α-cristobalite SiO2(101) with 4.9 single silanols per nm², band of the Si-O stretch of OH bonded to Si (mixed with the bend of OH bonded to Si; motion of the slab's own bonds; 6 modes per cell) at the reacting site before the step O-H* + Mo(NMe2)4 → O-Mo(NMe2)3* + HNMe2, 1.6 nm² cell | GGA-PBEsol | mean length of the stretching bonds 1.641 Å